Calculated properties

- TiAlScO₅ [Pnma], As_Ti center: the study of a defect in HSE06 (with r²SCAN's lattice and size correction) ionisation energy of the As donor (E_CBM − E_D) from HSE06 1.68 eV, acceptor transition level of the defect above the valence band maximum (HSE06) 3.18 eV, HSE06 depth of the defect's deepest level from the nearer band edge 1.68 eV